r2SCAN+rVV10 predicts that MoSeCl (P-1) has a magnetic moment per atom of 0.0 μB/atom. r²SCAN predicts that Ti3Ir2Au2C2 (P-3m1) has a magnetic moment per atom of 0.0 μB/atom. r²SCAN predicts that BeLi2SiSe4 (No. 7) has a magnetic moment per atom of 0.0 μB/atom. HSE predicts that MgZn4O5 (I-4) has a magnetic moment per atom of 0.0 μB/atom. r2SCAN+rVV10 gives AlGaAg2Te4 (No. 82) a magnetic moment per atom of 0.0 μB/atom. HSE gives Na8SrZnW2N8 (P1) a magnetic moment per atom of 0.0 μB/atom. r²SCAN gives RuCa2Cl6 (No. 12) a magnetic moment per atom of 0.0 μB/atom. r²SCAN predicts that RuSn2SrBa3O10 (No. 36) has a magnetic moment per atom of 0.0 μB/atom.